{"formula": "HfRuNiSi2", "sg": "I-4m2", "xc": "DFT-r2SCAN", "DOS near EF (about ±0.2 eV) [states/eV per atom]": 0.421}